reconstructed variant of F-bearing amorphous SiO2, one impact of a neutral 5 eV O atom, perpendicular impact, aimed 0.56 Å laterally from a F atom lying 1.4 Å beneath the top and 0.92 Å from a Si atom 2.3 Å beneath the top, 0 K slab by r2SCAN molecular dynamics (remark: not checked against measurements; one trajectory, not a mean; a learned potential made the glass) => relaxed depth of the O that stays (below the host's highest atom, negative above it) 0.9 Å, number of the slab's bonds left broken (between the atoms that remain, after relaxing) 1, number of new bonds in the slab (between the atoms that remain, after relaxing) 0.00